L12 MnPt3 (Pm-3m)
functional: MACE-MPA-0 (machine-learned potential)
heat of formation: -0.38 eV/atom

AuMnSb (I4̄m2, tetragonal)
functional: AM05
remark: doubtful: it includes the strain energy of another functional's geometry
heat of formation: 0.24 eV/atom

TiSiC2 (P63mc)
functional: TPSS
remark: doubtful: it includes the strain energy of another functional's geometry
heat of formation: -0.20 eV/atom

Tm₆Ni₂Sn (Immm, orthorhombic)
functional: DFT-PBE
heat of formation: -0.43 eV/atom

MoNbTe₄ (P6̄m2, hexagonal)
functional: rVV10
heat of formation: -0.26 eV/atom

CdSnSeTe (P3m1, trigonal)
functional: DFT-PBE
heat of formation: -0.37 eV/atom

MnFeGe₄ (I422, tetragonal)
functional: DFT-r2SCAN
remark: doubtful: it includes the strain energy of another functional's geometry
heat of formation: 0.09 eV/atom

ScZrPd4 (F-43m)
functional: DFT-PBEsol
heat of formation: -0.60 eV/atom

ZrSb₂ (zirconium diantimonide) (Fddd, orthorhombic)
functional: PET-OMAD-S (machine-learned potential)
heat of formation: -0.51 eV/atom

CaMn₂PAs (I4mm, tetragonal)
functional: DFT-PBEsol
heat of formation: -0.70 eV/atom

NiGe (nickel germanide) (P6₃/mmc, hexagonal)
functional: DFT-PBE
heat of formation: -0.24 eV/atom

NbPdGe (P4/nmm, tetragonal)
functional: DFT-PBEsol
heat of formation: -0.31 eV/atom